First-principles data

## trigonal Mg$_{3}$Zn$_{3}$TeS$_{2}$Se$_{3}$ (P31m, trigonal)
PET-OMat-S (machine-learned potential) results
bulk modulus: 50 GPa